First-principles data

near-interfacial V_O defect with one N atom added, a-SiO2 on a-InGaZnO4, 0.8 angstroms inside the InGaZnO4 (amorphous) from interface 1 / HISS (remark: one site in one model; the passivant doesn't stay bonded at the defect; includes a wider rearrangement of the stack; an unsure charge correction; its depth differs with its charge; the same calculation in HSE06 missed its lab check) / transition level above valence band of amorphous InGaZnO4 (+4/+3): 2.44 eV
an O vacancy with 2 N in place of 2 O beside it near the interface of amorphous Al2O3 on amorphous InGaZnO4, 1.2 Å into the amorphous Al2O3 from interface 1 / TASK (remark: one site in one model; one charge is only metastable; the glass itself may hold the carrier; includes a wider rearrangement of the stack; an unsure charge correction; the same calculation in HSE06 missed its lab check) / transition level above valence band of amorphous InGaZnO4 (+2/+1): 0.07 eV